We ran DFT (r2SCAN) on a CaIrSn(10-10) slab in P-62m, no. 189 (slab thickness = 18.6 Å) and found that its work function is 2.94 eV.

We ran vdW-DF3-opt2 on a Ba2As(110) slab in Fm-3m, no. 225 (slab thickness = 16.4 Å) and found that its work function is 2.68 eV.

When a HfZrBi(100) slab in Pnma, no. 62 (slab thickness = 11.2 Å) is calculated with DFT-PBEsol, the work function is 3.32 eV.

We ran hybrid DFT (HSE06) on a TiNb2C(10-10) slab in P6_3/mmc, no. 194 (slab thickness = 5.3 Å) (remark: doubtful) and found that its work function is 3.60 eV.

We ran DFT (LDA) on an ordered CdS0.2Se0.8(100) slab in Immm, no. 71 (slab thickness = 5.9 Å) (remark: doubtful) and found that its work function is 5.21 eV.

We ran hybrid DFT (HSE06) on a (010) film of TiNiCu2 (about 8 Å thick (on the ordered crystal's own axes), with Ag for the outermost Cu) and found that its work function is 4.14 eV.

When a Ni2InTe(100) slab in Pbcm, no. 57 (slab thickness = 7.9 Å) is calculated with HSE12, the work function is 4.47 eV.

We ran DFT-PBEsol on a TaCo4Al3(100) slab in I4/mmm, no. 139 (slab thickness = 6.1 Å) and found that its work function is 4.87 eV.

We ran optB88-vdW on a VW2CN2(11-20) slab in P-6m2, no. 187 (slab thickness = 8.5 Å) and found that its work function is 4.52 eV.

When a thin film exposing the (100) face of SrScHfPt2 (approximately 9 Å thick, with Au on the outermost Pt sites) is calculated with BEEF-vdW, the work function is 3.68 eV.

When a TaMo3(110) slab in Fm-3m, no. 225 (slab thickness = 6.7 Å) is calculated with DFT (r2SCAN), the work function is 4.71 eV.

When a BaIrGa2(10-10) slab in R-3m, no. 166 (slab thickness = 12.3 Å) is calculated with DFT (r2SCAN), the work function is 3.18 eV.

We ran SOGGA on a Hf2CSb(11-20) slab in R-3m, no. 166 (slab thickness = 6.8 Å) and found that its work function is 3.91 eV.

We ran DFT (r2SCAN) on a thin film exposing the (0001) face of La2Pt6Zn (approximately 12 Å thick, indexed in the ordered unit cell, with Pd on the outermost Pt sites) and found that its work function is 4.48 eV.

When a nanosheet of Sc2PTe2 in R-3m, no. 166 (3 layers thick) is calculated with r²SCAN+D3(BJ), the work function is 5.69 eV.

When a VIr5(100) slab in Cmmm, no. 65 (slab thickness = 3.8 Å) is calculated with hybrid DFT (HSE06), the work function is 5.33 eV.

We ran DFT (LDA) on a (311)-oriented surface of Pt (platinum) in Fm-3m, no. 225 (slab thickness = 7.1 Å) and found that its work function is 6.02 eV. When Pt (fcc, Fm-3m) is measured, the work function is 5.65 eV (polycrystal).

When a MnIr3(11-20) slab in P-6m2, no. 187 (slab thickness = 5.4 Å) is calculated with DFT (r2SCAN) (remark: doubtful), the work function is 4.72 eV.

We ran hybrid DFT (HSE06) on a CaMg4Au2(001) slab in P4_2/mnm, no. 136 (slab thickness = 6.7 Å) and found that its work function is 3.48 eV.

We ran DFT-PBEsol on a CoTi2S4(001) slab in C2/m, no. 12 (slab thickness = 5.1 Å) and found that its work function is 5.01 eV.

When a thin film exposing the (001) face of RaCrS2 (approximately 9 Å thick, indexed in the ordered unit cell, with O on the outermost S sites) is calculated with hybrid DFT (HSE06), the work function is 1.37 eV.

When a ScTi2N2(010) slab in Immm, no. 71 (slab thickness = 4.1 Å) is calculated with DFT-PBEsol, the work function is 2.95 eV.

When a Pd2Au3Sn2(010) slab in C2/m, no. 12 (slab thickness = 8.7 Å) is calculated with v2-sregTM, the work function is 4.64 eV.

We ran hybrid DFT (HSE06) on a La4InTe3(100) slab in I4/mmm, no. 139 (slab thickness = 6.4 Å) and found that its work function is 3.19 eV.